Calculated properties

Crystal	Symmetry	System	Functional	Remark	Result
InCu4Mg	F-43m, cubic	-	r2SCAN	-	resistivity ρ at 300 K 9 μΩ·cm
AlTl2F5	Cmcm, orthorhombic	n-type carriers	HSE06 + spin-orbit coupling	-	Seebeck coefficient at 900 K and a carrier concentration of 1e+18 cm⁻³ -646 μV/K; Seebeck coefficient at 900 K and a carrier concentration of 1e+19 cm⁻³ -448 μV/K; Seebeck coefficient at 900 K and a carrier concentration of 1e+20 cm⁻³ -255 μV/K; Seebeck coefficient at 900 K and a carrier concentration of 1e+21 cm⁻³ -91 μV/K
AcBr3	P63/m	at 600 K	r2SCAN+rVV10	-	50% thermal conductivity accumulation frequency at 100 nm grain size 38 1/cm; 90% thermal conductivity accumulation frequency at 100 nm grain size 105 1/cm
AlInZnTe3Se	P1, triclinic	hole transport	r2SCAN + spin-orbit coupling	-	Seebeck coefficient at 600 K and a carrier concentration of 1e+18 cm⁻³ 549 μV/K; Seebeck coefficient at 600 K and a carrier concentration of 1e+19 cm⁻³ 356 μV/K; Seebeck coefficient at 600 K and a carrier concentration of 1e+20 cm⁻³ 195 μV/K; Seebeck coefficient at 600 K and a carrier concentration of 1e+21 cm⁻³ 97 μV/K
cesium hexafluorocobaltate(IV) (Cs2CoF6)	Fm-3m, cubic	-	r2SCAN+U	-	Cs RMS displacement per axis at 0 K 0.048 Å; Co RMS displacement per axis at 0 K 0.045 Å; F RMS displacement per axis at 0 K 0.071 Å
quadruple perovskite Fe4Cu3LaO12	-	-	r2SCAN+U and HSE06	-	static dielectric constant ε0 20
manganese gallium selenide (MnGa2Se4)	I-42m, tetragonal	-	r2SCAN	-	formation enthalpy -0.8 eV atom⁻¹
spinel zinc aluminum selenide	-	at 300 K	r2SCAN	-	median free path ℓ of the phonons that carry heat 77 nm; median speed of heat-carrying phonons 2.9 km/s; κ-weighted median phonon relaxation time 23 ps
SnAlAgTe4	I-4, tetragonal	n-type carriers	r2SCAN + spin-orbit coupling	The undoped crystal's own electrons and holes change the coefficient by 10 μV/K or more up to 10¹⁹ per cm³ at 900 K, and the second set's often at heavier doping and lower temperature too. Those values hang on the gap, and on giving electrons and holes the same relaxation time. r2SCAN usually makes a gap too narrow. HSE06 gives these bands a gap of 0.96 eV	maximum power factor divided by relaxation time at 300 K with a Seebeck coefficient magnitude of at least 100 μV/K 2.5 ×10¹⁰ W/(m K² s); maximum power factor divided by relaxation time at 600 K with a Seebeck coefficient magnitude of at least 100 μV/K 7.1 ×10¹⁰ W/(m K² s); maximum power factor divided by relaxation time at 900 K with a Seebeck coefficient magnitude of at least 100 μV/K 21 ×10¹⁰ W/(m K² s)
Hg4TeS3	Pmn21, orthorhombic	hole transport	r2SCAN + spin-orbit coupling	The undoped crystal's own electrons and holes change the coefficient by 10 μV/K or more up to 10¹⁹ per cm³ at 300 K, up to 10²⁰ at 600 K and up to 10²⁰ at 900 K, and the second set's often at heavier doping and lower temperature too. Those values, of which some even have their sign reversed, hang on the gap, and on giving electrons and holes the same relaxation time. r2SCAN usually makes a gap too narrow	maximum power factor divided by relaxation time at 300 K with a Seebeck coefficient magnitude of at least 100 μV/K 5.7 ×10¹⁰ W/(m K² s)
Li2BH6N	R-3, rhombohedral	-	r2SCAN	-	F_vib(50 K) 189 meV per atom; F_vib(100 K) 188 meV per atom; F_vib(200 K) 183 meV per atom; F_vib(298 K) 174 meV per atom; F_vib(600 K) 122 meV per atom; F_vib(1000 K) 13 meV per atom
Ca3BiAs	Pmmn	electrons	r2SCAN + spin-orbit coupling	The undoped crystal's own electrons and holes change the coefficient by 10 μV/K or more up to 10¹⁹ per cm³ at 900 K, and the second set's often at heavier doping and lower temperature too. Those values hang on the gap, and on giving electrons and holes the same relaxation time. r2SCAN usually makes a gap too narrow. HSE06 gives these bands a gap of 0.90 eV	Seebeck coefficient at 900 K and a carrier concentration of 1e+18 cm⁻³ -298 μV/K; Seebeck coefficient at 900 K and a carrier concentration of 1e+19 cm⁻³ -491 μV/K; Seebeck coefficient at 900 K and a carrier concentration of 1e+20 cm⁻³ -320 μV/K; Seebeck coefficient at 900 K and a carrier concentration of 1e+21 cm⁻³ -137 μV/K